DFT results

Formula, Symmetry, System, Functional, E_strain [meV/atom], Mean in-plane normal stress in the tension-positive convention [GPa]
3C-silicon carbide, "F-43m, no. 216", "+2% biaxial strain parallel to (111), zero out-of-plane strain", rSCAN, 14.61, 11.57
monoclinic Pt4GeSi3, "Pm, no. 6", "-3.6% biaxial strain parallel to (100), zero out-of-plane strain", SevenNet-l3i5 (machine-learned potential), 43.12, -13.40